Computed values

[r2SCAN+rVV10] N-decorated V_S near the interface between amorphous HfO2 and monolayer WS2, 1.5 Å from interface 1, on the WS2 monolayer side (remark: one site in one model; one charge is only metastable; the same calculation in HSE06 missed its lab check): defect level (+1/0) above the valence band edge of monolayer WS2 = -0.01 eV